First-principles data

- HfZrO₄ (HZO) (Pc), Sc-on-Hf substitution complexed with a Ta-on-Hf substitution, ordered alloy, lowest-energy configuration for each charge state: r2SCAN (remark: not checked against measurements) (0/−) charge transition level above the VBM 4.09 eV, rate of change with pressure of ET − EV for the (0/-1) level 15 meV/GPa, pressure dependence of the (0/-1) level depth below EC, d(EC − ET)/dP -2 meV/GPa
- monoclinic HfO2 (P21/c), vacancy of O next to a vacancy of O, on the O site with 4 Hf neighbours at a mean 2.20 Å and the O site with 4 Hf neighbours at a mean 2.20 Å, net spin 0 μB at charge 0 and 1 μB at charge -1, in a metastable form at charge 0: r2SCAN (remark: this method missed its lab check) (0/−) charge transition level above the VBM 4.02 eV, (0/−) charge transition level below the CBM 0.56 eV